| Formula | Theory | Remark | Electron injection barrier [eV] |
|---|---|---|---|
| Re (0001) contact to 1L-BiOBr | r2SCAN+rVV10 with HSE06 band edges | this method failed a lab check: a barrier's change between two contacts, against spectra | -0.661 |